First-principles data

Within GGA-PBEsol, Sb_2 on clean TiN(100) (lowest form found, unreacted with the surface) (remark: the same calculation in r2SCAN+rVV10 missed its lab check) is found to have a binding energy per atom against isolated adatoms (positive if bound) of -0.15 eV, an energy to detach one atom as an isolated adatom of -0.31 eV and a binding energy per atom against free atoms (positive if bound) of 2.65 eV.
the anatase polymorph of TiO₂ with 1 O-site vacancy and substitution of 1 Ti by Mg per 8 formula units (lowest arrangement found, stress-free) was studied in GGA-PBEsol (remark: the same calculation in r2SCAN+rVV10 missed its lab check; the anatase cell is probably only metastable; these methods wrongly put other TiO2 phases below rutile), where its energy relative to the rutile phase equals -51.6 meV per formula unit.
Within r2SCAN+rVV10//rev-vdW-DF2, adsorbed Al(CH₃)Cl on Al/Ir-terminated IrAl(110) (remark: the same calculation in rev-vdW-DF2 missed its lab check) is found to have a formation energy (against Al(s), CH4(g), HCl(g) and H2(g)) of -2.56 eV.
Within HSE06+rVV10 on r2SCAN+rVV10 geometries, Al adatom on free-standing 1H-phase MoS₂ monolayer under 6% biaxial tension with a top-face and a bottom-face S vacancy placed as close as possible (remark: the same calculation in r2SCAN+rVV10 missed its lab check) is found to have a binding energy (at its deepest site, against the free atom, positive if bound) of 5.07 eV, an energy relative to the free atom (at the transition state for passing through) of -4.74 eV, an energy relative to an adatom on the pristine sheet (at its deepest site) of -2.33 eV and an energy relative to an adatom on the pristine sheet (at the transition state for passing through) of -1.99 eV.